Task: estimate the hybrid DFT (HSE06) result for an O vacancy near the interface of SiO2 on relaxed Si0.25Ge0.75(001) (2-coordinated site (all Si) in amorphous SiO2, 0.0 Å away from interface 1) (remark: one site in one model; one charge is only metastable; this method missed its lab check).
Answer: vertical level above valence band of Si0.25Ge0.75 (charge -2 to -1) 0.62 eV, relaxation energy after the vertical transition (charge -2 to -1) 0.47 eV and mass-weighted displacement ΔQ between the charge states (-1/-2) 2.7 amu^½ Å